First-principles data

According to PBEsol, the band of the bend of SiH bonded to two Cl and Si (the higher in wavenumber of 2 such; one mode per cell) at the reacting site after the step SiH2Cl2(g) → SiHCl2* + H* (at the two atoms of one dimer (bare Si and bare Si)) on silicon (001) (clean, 2x1 reconstruction) (lateral cell size 2.4 nm²) (remark: the product may have lower forms) has a vibrational frequency in the harmonic approximation of 737 cm-1. According to PBEsol at r²SCAN's lattice, C on Si's site next to S on O's site in α-quartz SiO2 (P3221) (charge +1, C1 symmetry, local vibrational mode: the highest of 2, mainly a stretch of O-C) (remark: its lab check passed, but had no case like this) has a vibrational frequency in the harmonic approximation of 1450 cm-1. According to r²SCAN, the Si$_\text{Hf}$–V$_\text{Hf}$ center in baddeleyite-type HfO$_2$ (charge -4, C1 symmetry, local vibrational mode: the 2nd highest of 3, mainly a stretch of O-Si) (remark: its lab check passed, but had no case like this) has a vibrational frequency in the harmonic approximation of 1033 cm-1 and a harmonic frequency with the defect's ²⁸Si replaced by ³⁰Si of 1028 cm-1.